Calculated properties

tetragonal Cs2Li2SSe [P4mm]
functional: PBEsol
linear birefringence (e-ray index minus o-ray index): -0.067

CaHfO3 [R3c]
functional: PBEsol
remark: doubtful
linear birefringence (e-ray index minus o-ray index): -0.038

cubic Ba2O6TeZn [Fm-3m]
functional: SG4
linear birefringence (e-ray index minus o-ray index): 0.000

Ag3TaSSe3 [R3m], -2.25% biaxial strain in the (0001) plane, other dimensions held
functional: r2SCAN
remark: doubtful: two programs disagree under PBEsol
linear birefringence (e-ray index minus o-ray index): 0.046

rhombohedral Ga3InO8Zn2 [R-3m]
functional: PBEsol
remark: doubtful: two programs disagree under PBEsol
linear birefringence (e-ray index minus o-ray index): 0.035

tetragonal ordered Mg0.2Zn0.8S [I-4m2]
functional: PBEsol
linear birefringence (e-ray index minus o-ray index): -0.027

MgZn3Se4 [P-4m2]
functional: PBEsol
remark: doubtful: two programs disagree under PBEsol
linear birefringence (e-ray index minus o-ray index): -0.034

cubic barium metastannate
functional: AM05
linear birefringence (e-ray index minus o-ray index): 0.000